Simulation summary

a mean-field microkinetic model on rev-vdW-DF2 (worse than guessing on published processes) predicts that thermal ALD of Ru on Ru(0001) from Ru(chd)(CO)3, then O3, then H2 (doses: 10 Pa for 2 s then 100 Pa for 10 s then 100 Pa for 10 s, with 5 s purges, chd: 1,3-cyclohexadiene) (remark: this model missed its lab check; the model has no sink for the precursor's carbon, so any that stays limits growth; by-products leave only because the model's crowding weakens their binding; self-limited growth) has a net Ru atom uptake per ALD cycle at 100 °C of 6.5 atoms/nm².